At the DFT (r2SCAN) level, RhAl (CsCl prototype), Σ3 (112)[1$\bar{1}$0] symmetric tilt grain boundary, Cl on Al site (substituting on the most open Al site, one solute atom per 0.87 nm²) (remark: not checked against measurements) shows a segregation energy from a substitutional site in bulk RhAl (negative if bound) of -0.61 eV.